Computed values

We ran HSE12 on rock-salt ScN in Fm-3m (+1.5% biaxial strain in the (110) plane, other dimensions held) and found that its calculated min. direct gap is 2.335 eV, its E_strain is 8.366 meV per atom and its average in-plane stress (tensile positive) is 7.887 GPa. Experimentally, unstrained ScN (rock-salt, Fm-3m) has a smallest direct gap of 2.1 eV. When TaCoNiGa in F-43m (on the lattice of TaCoNiAl) is calculated with DFT-r2SCAN, the D(E) averaged from about 0.2 eV below to about 0.2 eV above EF is 0.655 states/eV per atom, the mean magnitude of the group velocity on the Fermi surface is 2.947 10⁵ m/s, the DOS spin polarization near EF is -62.96 %, the c11 is 199.2 GPa, the c12 is 215.6 GPa and the c44 is 124.1 GPa. When ψ-Au3In2 (+0.8% biaxial strain in the (10-10) plane) is calculated with DFT-HSE06, the volume per atom is 21.2 Å3/atom. We ran DFT-PBEsol on LiTaSe2 in P63/mmc (on the lattice of LiTaS2) and found that its average distance from each atom to its closest neighbor is 2.477 Å and its avg. NN distance at the Se site (6 neighbors) is 2.498 Å.